[DFT-PBE] fcc rhodium: density of states within about 0.2 eV of the Fermi level = 1.288 states/eV per atom, mean Fermi velocity = 6.142 10⁵ m/s
[PET-OMat-S (machine-learned potential)] Fe₃CoPdAu (space group Amm2, #38): shear modulus (Hill average) = 66.01 GPa, Young's modulus (Hill average) = 168.9 GPa